Simulation summary

| crystal | space group | system | method | remark | transition level above valence band (+1/0) [eV] | pressure coefficient of the transition level's height above the valence band (+1/0) [meV/GPa] | pressure coefficient of the transition level's depth below the conduction band (+1/0) [meV/GPa] |
|---|---|---|---|---|---|---|---|
| orthorhombic hafnium oxide | Pca2₁ | pair made of a carbon substitutional on oxygen and a strontium substitutional on hafnium, ground-state structure at each charge state q | r2SCAN | not checked against measurements | 2.57 | -8 | 19 |